Computed values

formula & space group & system & theory & remark & interatomic distance of the most elongated Ti-N neighbor pair at 10% strain in tension [Å] & interatomic distance of the most elongated Ti-N neighbor pair at 12.5% strain in tension [Å] & interatomic distance of the most elongated Ti-N neighbor pair at 15% strain in tension [Å] & interatomic distance of the most elongated Ti-N neighbor pair at 17.5% strain in tension [Å] \\
\hline
cubic TiN & Fm-3m, no. 225 & stretched along [100] with all other stress components relaxed to a constant 2 GPa hydrostatic tension, stress and strain in excess of their hydrostatic values & r²SCAN & past the first instability in r2SCAN & 2.333 & 2.386 & 2.439 & 2.492 \\